First-principles data

At the r2SCAN+rVV10 level, Sn5S6 [C2/m, monoclinic] shows an E_f of -0.4 eV per atom.
At the r²SCAN level, Cs2HfF6 [P-3m1] shows a highest polar longitudinal optical phonon frequency of 532 cm-1.